Computed values

Formula; Symmetry; Case; Theory; Remark; Result
Fr2BaSrF6; Fm-3m, #225; -2% biaxial strain in the (111) plane; HISS; without LO-TO splitting; highest zone-center phonon frequency 427 cm-1
Zn3Ga2Se6; R3, #146; -; DFT (PBEsol); doubtful; "mean electronic relative permittivity 7.586; long-wavelength refractive index (mean over directions) 2.754"